Calculated properties

amorphous Ga2O3, hydroxyl's O at interstitial H (charge +1)
functional: LAK ΔSCF on r2SCAN geometries
remark: a learned potential made the glass; without the cell's charged background, about 0.2 eV higher per unit of positive charge; some sites include a lasting rearrangement of the glass
O 1s XPS binding-energy shift from the element's mean in the defect-free film (31-site average): 1.51 eV
ΔBE(O 1s) relative to the O mean in the defect-free film (min of 31 sites): 0.84 eV
highest O 1s core-level shift among 31 sites, relative to the mean O 1s binding energy of the defect-free film: 2.08 eV
mean O 1s core-level binding-energy shift over the 26 sites bonded to 2 Ga (relative to the O mean in the defect-free film): 1.51 eV
mean O 1s core-level binding-energy shift over the 5 sites bonded to 3 Ga (relative to the O mean in the defect-free film): 1.48 eV

non-crystalline In-Ga oxide of metal composition In:Ga = 3:1, O atom (neighbours In at 2.06 Å (which has 5 O), In at 2.14 Å (5 O), In at 2.36 Å (6 O), In at 2.42 Å (6 O); 3.62 Å from the defect) at an O vacancy (charge +2; the missing O was bonded to 4 In; nearest metals In at 2.1 Å, In at 2.2 Å, In at 2.4 Å, In at 2.6 Å and In at 3.5 Å)
functional: HSE06 on r2SCAN geometries
remark: such values missed their lab check; a learned potential made the glass; the structure isn't a minimum in HSE06
¹⁷O QCC (C_Q): -2.85 MHz
asymmetry parameter η of the electric field gradient tensor: 0.67

Mg hopping along the coincidence-site interface of Rh(111) with Si-terminated cubic 3C-SiC(111), 4:3 coincidence cell, rotation angle 30°, SiC strained by 0.7% and 0.7%
functional: RPBE
remark: the same calculation in r2SCAN missed its lab check; an idealized interface
Q ∥ [-101] (incl. any defect formation): 2.97 eV
Q ∥ [1-21] (incl. any defect formation): 2.97 eV
activation energy in the easiest direction minus the bulk value: -0.35 eV
activation energy of the triple product sδD_gb minus that of bulk diffusion (easiest direction): -0.62 eV

gaseous RuCpEt, name: (cyclopentadienyl)(ethyl)ruthenium
functional: G0W0@ωB97X-D3(BJ)//ωB97X-D3(BJ)
remark: not checked against measurements
binding energy of occupied level 19 counted down from the HOMO, degenerate levels counted once: 26.8 eV

GaAlAs2 (P-4m2) with Si on 6.25% of the Al sites (6.8×10²⁰ cm⁻³), ordered alloy, periodic array of neutral dopants, at the undoped r2SCAN lattice, no spin-orbit coupling
functional: HSE06 on r2SCAN geometries
remark: not checked against measurements; the sampled k-points may miss some valleys
Fermi level position above the CBM: 0.388 eV

nitrided SiO2 on the (0001) and (000-1) faces of 4H-SiC, N atom (bonded to 1 H at 1.03 Å and 3 Si at 1.91 to 1.95 Å; bonded to the added H; 0.8 Å into the 4H-SiC from the interface at the C face (000-1) of 4H-SiC) at interstitial H (charge +1; 0.2 Å into the amorphous SiO2 from the interface at the C face (000-1) of 4H-SiC) in a stack
functional: r2SCAN ΔSCF on HSE06 geometries
remark: atoms' shifts narrowly missed their lab check; one small model of the interface
N 1s BE (vs. 4H-SiC VBM, calibrated to one measured line): 399.41 eV

non-crystalline Ga-Zn oxide of metal composition Ga:Zn = 2:1, O atom (neighbours Ga at 1.90 Å (which has 4 O), Ga at 1.91 Å (4 O), Zn at 1.97 Å (4 O), Zn at 2.14 Å (5 O)), quenched sample no. 6, free of defects
functional: DFT (r2SCAN)
remark: not checked against measurements; a learned potential made the glass
initial-state O 1s core-level binding energy shift relative to the O average in the defect-free film: 0.83 eV

MFM capacitor at V = 0 (film: Pca21 ZrO2 (001), both electrodes: TiN (111) with Ti termination), 8 cation planes thick, rock-salt TiN strained to fit the film, abrupt single-domain model, polarization counted from cubic fluorite, with 1/2 O added for each outermost cation at its top interface, at the bottom electrode
functional: PBEsol with a finer k-mesh on r2SCAN+rVV10 geometries
remark: the same calculation in r2SCAN+rVV10 missed its lab check; a band edge is near the Fermi level in r2SCAN+rVV10, so carriers may spill into the film; electrons in the film probably pin an interface's barrier; includes any change in the interface's bonding
Φn(P away from electrode) − Φn(P toward electrode): 0.53 eV

ZnInGaO4 in R3m, interstitial Li, ordered model, charge +1, no free-carrier scattering, 1e20 defects/cm³
functional: HSE06 (partly with r2SCAN force constants) + T-matrix and Boltzmann transport
remark: the same calculation in r2SCAN missed its lab check on dopants that give free carriers; the defect's scattering is probably a little low; the real, disordered material conducts heat much less well
average rate of phonon scattering by defects at 0.5 THz: 0.013 ns⁻¹
average rate of phonon scattering by defects at 1 THz: 0.21 ns⁻¹
average rate of phonon scattering by defects at 1.5 THz: 1.4 ns⁻¹

gaseous W(GeH2Br)Br4
functional: ωB97M-V//ωB97X-D3(BJ)
ground-state multiplicity: 2

α-cristobalite SiO2(101) with a single-silanol density of 4.9 nm⁻², band of the C-C stretch of CH bonded to two C and Ru (mixed with the bend of CH bonded to two C and Ru; the higher in wavenumber of 2 such; 2 modes per cell) at the reacting site before the step O-Ru(C5H5)* + HCOOH → O-Ru(O2CH)* + CpH (earlier: RuCp2 binds at O-H and loses Cp as CpH), supercell cross-section 1.6 nm²
functional: r2SCAN+rVV10
average interatomic distance in the bonds that stretch: 1.436 Å
bond-projected interatomic force constant in Cartesian coordinates: 27.5 eV/Å²
contribution of the assigned motion to the band: 80 %

α-Ge, Al-As pair (Al_Ge–As_Ge), minimum-energy configuration at every charge state
functional: hybrid DFT (HSE06)
defect relaxation volume for q = 0: 2.6 Å^3
formation energy sensitivity to equibiaxial tensile strain in the (001) plane for the defect with charge 0, ∂E_form/∂ε: -15 meV/%
minimum ∂E_form/∂ε over orientations, uniaxial tension along [110] with lateral relaxation, charge state 0: -9 meV/%
maximum ∂E_form/∂ε over orientations, uniaxial tension along [110] with lateral relaxation, charge state 0: -6 meV/%

amorphous In2O3, In atom (neighbours O at 2.04, 2.04, 2.05 and 2.12 Å; nearest metal In at 3.21 Å), defect-free, quenched sample 7
functional: r2SCAN ΔSCF
remark: not checked against measurements; a learned potential made the glass
In 3d chemical shift in binding energy, referenced to the average of all In sites in the defect-free film: 0.35 eV

solid Sc(thd)3, molecular crystal, space group C2/c, 4 formula units per primitive cell, an ordered model of a disordered crystal
functional: PBE0-D4//rev-vdW-DF2
remark: the same calculation in rev-vdW-DF2 missed its lab check on differences between like compounds; melting and decomposition are ignored; this method overstates metal-organics' vapor pressures, on average over tenfold
log10 VP (Pa, 25 °C): -2.1
log10 VP (Pa, 125 °C): 3.6
log10 VP (Pa, 175 °C): 5.5
log10 VP (Pa, 225 °C): 6.9
temperature for a sublimation pressure of 1 Torr: 366 K

gaseous Ru(CO)(NH3), name: ammine(carbonyl)ruthenium
functional: binary-encounter-Bethe (BEB) theory on G0W0 levels//ωB97X-D3(BJ)
remark: not checked against measurements
total electron-impact ionization cross section at 8 eV: 0.620 Å²
total electron-impact ionization cross section at 10 eV: 2.12 Å²
total electron-impact ionization cross section at 12 eV: 3.44 Å²
total electron-impact ionization cross section at 15 eV: 5.30 Å²
total electron-impact ionization cross section at 20 eV: 8.20 Å²
total electron-impact ionization cross section at 30 eV: 12.0 Å²

As-vacancy defect near the interface of pseudomorphically strained In0.5Ga0.5As on InP(001), In0.5Ga0.5As side of interface 1, d = 6.6 Å, NN = 2 Ga + 2 In
functional: TASK
remark: one site in one model; one charge is only metastable; the defect moves or rebonds away from this site; not converged with the cell's size; the same calculation in HSE06 missed its lab check
thermodynamic charge transition level ε(-1/-3) referenced to the In0.5Ga0.5As valence band maximum: 1.03 eV
thermodynamic charge transition level ε(-2/-3) referenced to the In0.5Ga0.5As valence band maximum: 0.94 eV

zinc-blende SiGe, interstitial Mn diffusion, an ordered alloy, path: the lowest for long-range travel, charge 0
functional: DFT (r2SCAN)
remark: an unconfirmed saddle; not checked against measurements
activation energy for migration: 0.58 eV
migration volume (positive if pressure raises the barrier): 4.9 Å^3
biaxial strain sensitivity of the activation energy for migration, (001) plane, tension positive, signed minimum over orientations: -38 meV/%
strain derivative of the migration barrier for biaxial strain in the (001) plane (tensile positive), maximum over orientations: -24 meV/%
lowest (signed) strain coefficient of the migration energy among orientations, under uniaxial tension along [110]: -22 meV/%
maximum strain derivative of the migration barrier over orientations, uniaxial stress along [110] (tensile strain positive): -6 meV/%

non-crystalline In-Ga oxide of metal composition In:Ga = 1:5, O atom (bonded to 1 In and 2 Ga; 3.65 Å from the defect) at an O vacancy holding one H (charge -1; as H on metal; the missing O was bonded to 3 Ga; nearest metals Ga at 2.0 Å, Ga at 2.2 Å, Ga at 2.2 Å, Ga at 3.4 Å and In at 3.5 Å)
functional: HSE06 on r2SCAN geometries
remark: such values missed their lab check; a learned potential made the glass; it may ionize in a larger cell; metals trap two of the electrons, and in HSE06 such forms are almost never as stable as charge +1
¹⁷O QCC (C_Q): 5.81 MHz

aqueous hydrolysis of the Si-O bond of Si(NH2)3-OSiH3 (SiON cluster model) assisted by NH3, microsolvated by 3 extra waters, 1 mol/L etchant, associative route
functional: LC-ωPBE-D3(BJ)/SMD//B3LYP-D4
remark: this method missed its lab check; probably overstates the barrier, as another protonated group would leave first
Gibbs free energy barrier at 25 °C (largest rise from the reactants or any preceding minimum, including off-path minima): 78.4 kJ/mol
log₁₀(k_TST/s⁻¹) per bond (25 °C, [etchant] = 1 M): -0.9

W(110)-(2×1) with 0.5 ML of O in threefold hollow sites, Zn atom (in C2H5Zn; bonded to C, and to 3 W of the surface) of the adsorbed product of the step ZnEt2 → ZnEt* + Et*, θ = 0.88 nm⁻²
functional: r2SCAN+rVV10
remark: the product may have lower forms
Zn–C bond length: 1.95 Å
distance from Zn to the nearest surface W atom: 2.76 Å
d_max(Zn–W) to the surface: 2.81 Å
vertical offset Δz from the highest non-H atom of the pre-adsorption surface: 1.1 Å

V_O + NH complex near the a-HfO2/a-Al2O3 interface, a-Al2O3 side of interface 1, d = 0.1 Å
functional: hybrid DFT (HSE06)
remark: one site in one model; shallow levels aren't counted; the passivant doesn't stay bonded at the defect; includes a wider rearrangement of the stack; a more oxidized form may be more stable
equilibrium charge state for EF = E_VBM of a-HfO2: 6 e
stable charge state at the CBM of amorphous HfO2: -2 e

the reaction Si2H6* → SiH3SiH2* + H* on Si-terminated Mo3Si(110) precovered with 8.9 Si per nm², 1.35 nm² cell
functional: r2SCAN+rVV10//rev-vdW-DF2
remark: not checked against measurements
reaction energy with each species adsorbed separately: -1.24 eV

the aqueous cleavage of the Hf-O bond of Hf(OSiH3)2(OH)-OSiH3 (a cluster model of a silicate of Hf) by water, 3 further explicit waters, in pure water, hydrolysis
functional: B3LYP-D4/C-PCM
remark: this method missed its lab check; the metal has fewer neighbors than in many solids, so may react far more easily than its film; the metal may hold too few waters; ωB97M-V's barriers on metals are below measured ones; forms with a further bridge, which can be much lower, were left out
free energy difference at 25 °C between the two points that fix the ωB97M-V barrier (upper minus lower): 48.4 kJ/mol

4H-SiC in P63mc, F on C's site next to Ga on Si's site, 4H polytype, charge +1, spin 1/2, on the hexagonal site of Si and the quasi-cubic site of C, about C1 symmetry, nucleus: Si with 4 C at 1.88 to 1.89 Å, 2.91 Å from the atom with the most spin
functional: PBEsol on HSE06 geometries
remark: this charge is never the stable one
spin density integrated over the atom's Voronoi cell: 0.021 electrons

wurtzite GaN in P63mc, Ca on Ga's site next to a vacancy of Ga, net spin 0 μB at charge 0 and 1 μB at charge -1
functional: DD-r2SCAN
remark: a lower electronic state was found; such values missed their lab check
vertical transition energy for radiative electron capture, initial charge state 0: 0.81 eV
vertical excitation energy from the defect level to the CBM, initial charge state -1: 2.83 eV
vertical PL energy, valence band hole captured by the defect at q = -1: 0.86 eV
vertical excitation energy from the VBM to the defect level, initial charge state 0: 2.89 eV

thermal ALD of Rh on Rh(100) using Rh(CH2CHCH2)3 and N2H4, doses: 10 Pa for 2 s then 100 Pa for 10 s, with 5 s purges
functional: a mean-field microkinetic model on RPBE//rev-vdW-DF2 (worse than guessing on published processes)
remark: this model missed its lab check; the precursor already loosens a ligand as it lands; the model has no sink for the precursor's carbon, so any that stays limits growth; saturation is unsure, as dense layers rebuild the surface; no growth of Rh, with solid C favoured; that may be false, as this functional puts deposition too far uphill
net Rh gain per ALD cycle at a substrate temperature of 100 °C: 0.00 atoms/nm²
net Rh gain per ALD cycle at a substrate temperature of 200 °C: 0.00 atoms/nm²
net Rh gain per ALD cycle at a substrate temperature of 300 °C: 0.00 atoms/nm²
net Rh gain per ALD cycle at a substrate temperature of 400 °C: 0.015 atoms/nm²

N2H4 adsorbed on fluorinated rutile TiO2(110), with 5.2 terminal F and 5.2 bridging F per nm², coverage 0.87 per nm², intact
functional: r2SCAN+rVV10
remark: the surface is metastable, as it has a lower form
distortion energy of the surface on adsorption: 1.02 eV
adsorbate distortion energy: 0.22 eV
adsorbate-surface interaction energy relative to the deformed fragments: -2.49 eV
nonlocal vdW term of the adsorption energy: -0.25 eV
ΔZPVE upon adsorption: 0.13 eV
maximum harmonic frequency of the adsorbate: 3547 cm^-1

clean (1-102) facet of α-phase Al2O3, ordered monolayer of the sulfonic acid C8H18O3S (R-SO3H → RSO3* + H*, R = octyl, H* on a surface anion), surface density 4.11 molecules per nm², 1 in each cell
functional: optB88-vdW on rev-vdW-DF2 geometries
remark: this kind of calculation missed its lab check; such changes were mostly too negative
work function change upon coating (vacuum level shift, no band bending): -1.05 eV

α-AlF3(01-12) at its fivefold site, reaction Al* + 3 F* + 2 H2O(g) → Al vacancy + AlF(OH)2(g) + 2 HF(g) at a top Al atom (originally bonded to 5 F), 1.92 nm² cell
functional: rev-vdW-DF2//r2SCAN+rVV10
remark: r2SCAN+rVV10 missed its lab check on which materials etch
overall reaction energy, normalised to the number of atoms removed: 5.67 eV

β-Si3N4(0001) with 6.0 NH2 and 6.0 NH per nm², band of the Si-N stretch of NH2 bonded to Hf and Si (one mode per cell) at the reacting site after the step N-Hf(NH2)(NEtMe)2* + NH3 → N-Hf(NH2)2(NEtMe)* + HNEtMe (earlier: Hf(NEtMe)4 binds at N-H and loses NEtMe as HNEtMe, then NH3 replaces the grafted group's NEtMe with NH2, releasing HNEtMe), 1.5 nm² cell
functional: rev-vdW-DF2
remark: not checked against measurements; the product may have lower forms
IIR per cell (E ⊥ surface): 30 km/mol

gas-phase protolysis MnCp2 + CH3CH2OH → Mn(CH3CH2O)Cp + CpH
functional: ωB97M-V//ωB97X-D3(BJ)
remark: this method missed its lab check on transition metals' reaction enthalpies; a ground state's spin is unsure
enthalpy of reaction at 298 K: 43.3 kJ/mol
Gibbs free energy of the products relative to the reactants at 100 °C and 1 bar: 34.4 kJ/mol
Gibbs free energy of the products relative to the reactants at 200 °C and 1 bar: 32.4 kJ/mol
Gibbs free energy of the products relative to the reactants at 300 °C and 1 bar: 30.6 kJ/mol
Gibbs free energy of the products relative to the reactants at 400 °C and 1 bar: 29.0 kJ/mol

HfO2 in Pca2_1, #29, La-Y pair (La_Hf–Y_Hf), charge -1, spin 1/2, about C1 symmetry, nucleus: O with 1 Hf at 2.06 Å, 1 O at 2.12 Å, 1 Y at 2.23 Å and 1 La at 2.29 Å, with the most spin
functional: DD-PBE0 on HSE06 geometries
remark: this charge is never the stable one; the electron may be partly the host's own
isotropic part of the ¹⁷O hyperfine tensor: -52.9 MHz
¹⁷O dipolar hyperfine coupling T (A∥ = a_iso + 2T): -89.9 MHz
CQ(¹⁷O): -9.53 MHz
spin density integrated over the atom's Voronoi cell: 0.549 electrons